DFT results

Q: What does hybrid DFT (HSE06) give for tetragonal Ta4NbW5 (P4/mmm)?
A: The DOS near E_F (about ±0.2 eV) is 0.619 states/eV per atom.

Task: estimate the AM05 result for orthorhombic HgZn4S3Te2 (Imm2).
Answer: formation energy -0.47 eV atom⁻¹

Task: estimate the r2SCAN+SOC result for HfCu3S4 (I-42m) (on the lattice of TiCu3S4).
Answer: DOS near E_F (about ±0.2 eV) 1.018 states/eV per atom

Task: estimate the r2SCAN+SOC result for monoclinic ZrMo2O8 (C2/c) (-2% uniaxial strain along [100]).
Answer: calculated lowest direct band-gap energy E_dir 3.392 eV

Q: What does DFT (r2SCAN) give for rhombohedral MgHgS2 (R-3m)?
A: The CBM effective mass is 0.29 m₀.

Q: What does hybrid DFT (HSE06) give for tetragonal Cd2SeTe (I-42d)?
A: The calculated energy gap is 1.41 eV.

Q: What does TM give for tetragonal MgScNO (P4/mmm) (at 12 GPa)?
A: The calculated lowest direct band-gap energy E_dir is 0.862 eV.

Task: estimate the DFT (r2SCAN) result for orthorhombic Au3Cu (Pmm2).
Answer: ρ 16.71 g/cm3, mean nearest-neighbour distance 2.782 Å, length of lattice vector a 2.930 Å, b-axis length 4.632 Å, c 4.793 Å and mean distance d_avg of the 12 nearest atoms from the Cu site 2.840 Å

Q: What does DFT-PBEsol give for hexagonal Pt5In (P-62m) (-1.6% biaxial strain in the (0001) plane)?
A: The min. optical phonon freq. at Γ (imag. as negative) is 54.47 cm^-1.

Task: estimate the PBEsol+DMFT result for hexagonal MoRu3 (P63/mmc) (on the lattice of MoCo3).
Answer: largest long-lived d-shell local moment in the paramagnetic state 0.085 Bohr magnetons, largest instantaneous d-electron local moment 1.722 Bohr magnetons and QP mass enhancement 1.120

Task: estimate the SevenNet-l3i5 (machine-learned potential) result for Sc2InGa3N6 (Pm).
Answer: cell volume per atom 10.9 Å³ per atom

Q: What does N12 give for rhombohedral SnCd3Se2Te2 (R3m) (remark: doubtful: it includes the strain energy of another functional's geometry)?
A: The formation energy is -0.29 eV atom⁻¹.